zinc-doped GaP (doping level 1×10¹⁷/cm³, strain +0.165%) was studied in effective-mass theory with HSE06 parameters and dopant level (remark: the next with an even envelope), where its next-level splitting equals 8.97 meV.
tetragonal GaIr3 [I4/mmm, No. 139] was studied in r²SCAN, where its atomic volume equals 14.2 Å³ per atom.
Within PBE, orthorhombic CdPt2Ba2 [Immm, No. 71] is found to have an atomic volume of 27.9 Å³ per atom.
Within r²SCAN, triclinic Al3Ba [P-1, No. 2] (spin polarization neglected) is found to have an atomic volume of 25.6 Å³ per atom.
The (331) surface of Ni2P [Fm-3m] (no spin) was studied in PBE, where its surface formation energy equals 1.26 J m-2.
Ba3Al2Si2H2 [R-3m] was studied in r²SCAN+rVV10, where its ρ_calc equals 3.87 g/cm3, its atomisation energy per atom equals 3.68 eV per atom and its DOS at E_F equals 0.358 per eV per atom.
tetragonal LuSF [P4/nmm, No. 129] was studied in r²SCAN, where its ρ_calc equals 8.17 g/cm3, its energy relative to the most stable decomposition products equals 23 meV atom⁻¹ and its atomisation energy per atom equals 5.94 eV per atom. In experiments on LuSF (hexagonal β, P63/mmc), the density is 6.73 g/cm³ (X-ray density).
beryllium-doped GaSe with a dopant concentration of 10^16.55 cm⁻³, grown at 550 °C and anion share 1 was studied in VASP (PBEsol with hybrid band edges) (remark: in holes, at the solubility limit), where its common logarithm of the doping limit per cubic centimetre equals 13.67.